Calculated properties

Crystal; System; Method; Remark; E_vac − E_CBM [eV]
Zr3SSe3Te2; 2D slab; HSE06 hybrid DFT; doubtful: this k-mesh is coarse for a metal; 4.7